Computed values

potassium hexafluororuthenate(V) (R-3m) / r2SCAN with spin-orbit coupling in second variation / magnetocrystalline anisotropy constant K (r2SCAN): -0.55 MJ/m³ / magnetic anisotropy energy (MAE) per magnetic atom calculated with the r²SCAN functional: -0.394 meV / orbital magnetic moment of the most magnetic atom (r2SCAN): -0.032 Bohr magnetons
MnTcI2Cl4 (C2) / r2SCAN with spin-orbit coupling in second variation / magnetocrystalline anisotropy constant K (r2SCAN): 0.11 MJ/m³ / magnetic anisotropy energy (MAE) per magnetic atom calculated with the r²SCAN functional: 0.080 meV / orbital magnetic moment of the most magnetic atom (r2SCAN): 0.006 Bohr magnetons
Cs2TcI6 (P-3m1) / r2SCAN with spin-orbit coupling in second variation / magnetocrystalline anisotropy constant K (r2SCAN): 0.03 MJ/m³ / magnetic anisotropy energy (MAE) per magnetic atom calculated with the r²SCAN functional: 0.071 meV / orbital magnetic moment of the most magnetic atom (r2SCAN): 0.069 Bohr magnetons
YCo3Ni2 (P6/mmm) / r2SCAN with spin-orbit coupling in second variation / magnetocrystalline anisotropy constant K (r2SCAN): 3.25 MJ/m³ / magnetic anisotropy energy (MAE) per magnetic atom calculated with the r²SCAN functional: 0.332 meV / orbital magnetic moment of the most magnetic atom (r2SCAN): 0.104 Bohr magnetons
Ba3MnSe5 (P63/m) / r2SCAN with spin-orbit coupling in second variation / magnetocrystalline anisotropy constant K (r2SCAN): -0.07 MJ/m³ / magnetic anisotropy energy (MAE) per magnetic atom calculated with the r²SCAN functional: -0.117 meV / orbital magnetic moment of the most magnetic atom (r2SCAN): 0.009 Bohr magnetons
Fe3Co2Ga (P4/mmm) / r2SCAN with spin-orbit coupling in second variation / magnetocrystalline anisotropy constant K (r2SCAN): 0.47 MJ/m³ / magnetic anisotropy energy (MAE) per magnetic atom calculated with the r²SCAN functional: 0.042 meV / orbital magnetic moment of the most magnetic atom (r2SCAN): 0.044 Bohr magnetons